First-principles data

Si$_{0.5}$Ge$_{0.5}$(100) with OH on the Si end and H on the Ge end of each dimer, placed on alternate sides of the row, inhibitor layer of butanethiol (bound by BuSH → C4H9S* + H*, opening a bond of the surface), 1.22 nm² supercell, coverage of 0.8 molecules/nm² | r²SCAN+rVV10 (remark: this layer may not form) | van der Waals surface coverage 0.30 | maximum opening diameter 7.9 Å | average height of each molecule's highest atom above the surface 3.8 Å
bare Ru(0001), reaction HfCl4 → HfCl3* + Cl* at a full inhibitor layer of butylsilane (bound by SiH3(nBu) → SiC4H10* + H2; 6.3 per nm²), less one molecule per cell,, 1.57 nm² cell, gas at 10 Pa | transition-state theory on rev-vdW-DF2//r²SCAN+rVV10 (remark: not checked against measurements; from a constrained structure, not a true saddle; the inhibitors move aside, over an unknown barrier; the product can fall back, so it assumes a further step that takes 1 s; the reference layer relaxed to a lower form; the top may be a constrained point on the way into the layer; with estimated vibrations) | log₁₀ of the net reaction rate per surface site (s⁻¹) at 150 °C, side reactions ignored -28.2 | log₁₀ of the net reaction rate per surface site (s⁻¹) at 250 °C, side reactions ignored -23.5 | log₁₀ of the net reaction rate per surface site (s⁻¹) at 350 °C, side reactions ignored -21.7
a-Ta$_{2}$O$_{5}$ slab with 4.7 surface OH per nm², reaction O-H* + Ru(PhEt)(Et-chd) → O-Ru(Et-chd)(PhEt·H)* (Ru(PhEt)(Et-chd) = (1-ethyl-1,4-cyclohexadiene)(ethylbenzene)ruthenium), in-plane cell area 1.27 nm², pressure of the gas 10 Pa | transition-state theory on ωB97M-V//r²SCAN+rVV10 (remark: r2SCAN+rVV10 missed its lab check on sticking probabilities; a lower path may exist; one patch of a glass that a learned potential made; the path runs on past a lower product; the product can fall back, so it assumes a further step that takes 1 s; the slab has a lower form; with estimated vibrations) | log₁₀ of the net reaction rate per surface site (s⁻¹) at 150 °C, side reactions ignored -8.3 | log₁₀ of the net reaction rate per surface site (s⁻¹) at 250 °C, side reactions ignored -7.5 | log₁₀ of the net reaction rate per surface site (s⁻¹) at 350 °C, side reactions ignored -8.7 | log₁₀ of the net reaction rate per surface site (s⁻¹) at 450 °C, side reactions ignored -9.8
a-HfO$_{2}$ slab with 6.7 surface OH per nm², tetrakis(ethylmethylamido)hafnium adsorbed on a full inhibitor layer of ethanol (bound by EtOH + OH* → C2H5O* + H2O; 5.9 per nm²), A = 1.19 nm² per cell | HSE06-D3(BJ)//r²SCAN+rVV10 (remark: not checked against measurements; crowded by its periodic images; one patch of a glass that a learned potential made) | molecular adsorption energy, E(surface + molecule) − E(surface) − E(molecule) -1.02 eV